Computed values

1. double perovskite ScCa<sub>2</sub>SbO<sub>6</sub>: r2SCAN shifted to the HSE06 gap direct absorption onset at α = 1 μm⁻¹ 6.20 eV, calculated E<sub>onset</sub> − E<sub>g</sub> 0.42 eV, direct absorption onset at α = 10 μm⁻¹ 6.51 eV, absorption coefficient at 589 nm from direct transitions 0.00 per μm, ideal solar cell efficiency for a 0.5 μm thick absorber with direct absorption only 0.0 %